Calculated properties

At the PBE level, RuIr₂ (Amm2) shows a calculated band gap of 0.00 eV.